CaF2-type nickel disilicide (110) on top of anosovite-type tantalum(V) nitride (001) by r2SCAN+rVV10 (remark: this method failed a lab check: work of separation) → work of separation 1.63 J/m²
trigonal tellurium(10-10) on top of cubic yttrium oxide (110) by r2SCAN+rVV10 → work of separation 0.51 J/m², shortest distance across 2.11 Å, interface dipole 1.19 eV
antimony replacing silicon at the interface between MoSi2(001) and Si(110), 1.59×10¹⁴ per cm² by r2SCAN (remark: an idealized interface; this method failed its lab check) → electron barrier 0.37 eV, hole barrier 0.41 eV
Cu(111) on La2O3(0001) (A-type sesquioxide structure) by r2SCAN+rVV10 (remark: this method failed a lab check: a work of adhesion's change between two substrates) → work of separation 1.00 J/m², work of adhesion (at most twice the metal's surface energy) 1.00 J/m², contact angle 118 degrees
tetragonal zirconium silicon selenide (001) on top of rosiaite-type lead metaantimonate (10-12) by r2SCAN+rVV10 → shortest distance across 2.16 Å, interface dipole 0.27 eV
ruthenium aluminide (110) on molybdenum disilicide-type molybdenum disilicide (001) by r2SCAN+rVV10 (remark: this method failed its lab check) → work of separation 4.14 J/m², work of adhesion (at most twice the metal's surface energy) 4.14 J/m², contact angle 58 degrees
aluminum(111) on rutile-type magnesium fluoride (101) by r2SCAN+rVV10 (remark: this method failed a lab check: a work of adhesion's change between two substrates) → work of separation 0.33 J/m², work of adhesion (at most twice the metal's surface energy) 0.33 J/m², contact angle 133 degrees
Rh2Ge/diamond(001) interface by r2SCAN with HSE06 band edges (remark: this method failed its lab check) → electron barrier 4.63 eV, hole barrier 0.67 eV
I41/amd ZrSiO4(100) on P63mc CdBr2(0001) [4H polytype] by r2SCAN+rVV10 → work of separation 0.26 J/m², shortest distance across 3.18 Å, interface dipole 0.11 eV
film of amorphous AlO1.29N0.14 on SiGe by dielectric-dependent PBE0 (remark: a learned potential made the glass; this method failed its lab check) → calculated insulator gap 6.478 eV
gallium(010) on silica(0001) (quartz type) by r2SCAN+rVV10 with HSE06 band edges → electron barrier 2.67 eV
largely disordered MgPt/amorphous hafnium oxide by r2SCAN (remark: a learned potential made the glass; this method failed its lab check) → effective work function 3.936 eV
antimony replacing silicon at the interface between Er3Si5(0001) and Si(111), 0.65×10¹⁴ per cm² by r2SCAN (remark: the Fermi level reaches a band edge; an idealized interface; this method failed its lab check) → shift of the electron barrier (doped less clean) -0.04 eV
PdSi on InP(110) by r2SCAN with HSE06 band edges (remark: this method failed a lab check: a barrier's change between two contacts on one III–V crystal; this method failed a lab check: a barrier's change between two nitrides or other such compounds on Si or Ge) → electron barrier 0.36 eV, hole barrier 0.97 eV
film of amorphous Ti0.8Nb0.2O2.1 on gallium nitride by r2SCAN with hybrid band edges (remark: a learned potential made the glass; this method failed a lab check: barrier for electrons) → electron barrier 0.697 eV
orthorhombic zinc monoantimonide (010) on top of antiferroelectric lead zirconate (100) by r2SCAN+rVV10 → work of separation 0.45 J/m², shortest distance across 1.92 Å, interface dipole 0.30 eV
a-SiO2/largely crystalline HfO2 stack with a dipole layer of 75% Mg/25% V oxide by r2SCAN with HSE06's opening (remark: a learned potential made the glass) → calculated slab gap 3.383 eV
scheelite-type CaZnF4(112) on top of tetragonal tellurium dioxide (110) by r2SCAN+rVV10 → work of separation 0.62 J/m², shortest distance across 1.94 Å, interface dipole 1.46 eV
HfRh on α-Ga2O3(0001) by r2SCAN → interface energy -2.75 J/m²
F-43m BAs(110) on P-4m2 InGaAs2(112) [zincblende (110)] by r2SCAN+rVV10 → work of separation 1.36 J/m², shortest distance across 2.06 Å, interface dipole 0.73 eV
trigonal CaMg2Bi2(0001) on top of trigonal CaCd2P2(0001) by r2SCAN+rVV10 → work of separation 0.91 J/m², shortest distance across 2.70 Å, interface dipole 0.29 eV
tetragonal tin dioxide (100)/trigonal Cs2PtC2(10-10) by r2SCAN+rVV10 with HSE06 band edges → valence offset (film less substrate) -3.61 eV, conduction offset (film less substrate) -2.27 eV
tetragonal AlInP2(100) [zincblende (110)] on top of monoclinic ScAl3N4(010) [wurtzite (11-20)] by r2SCAN+rVV10 → work of separation 1.41 J/m², shortest distance across 1.78 Å, interface dipole 1.77 eV
orthorhombic InGaN2(110) [wurtzite (10-10)] on top of monoclinic ditellurium pentoxide (001) by r2SCAN+rVV10 → work of separation 1.18 J/m², shortest distance across 1.91 Å, interface dipole -1.08 eV